At the HSE06 level, Cu₂ZnSnS₄ (I-4, tetragonal) ([110] axis strained by -3.6%, remaining dimensions unchanged) shows a mean distance to the nearest neighbour of 2.313 Å, a shortest distance from Zn to its first shell of neighbours of 2.322 Å and a longest distance from Zn to its first shell of neighbours of 2.329 Å.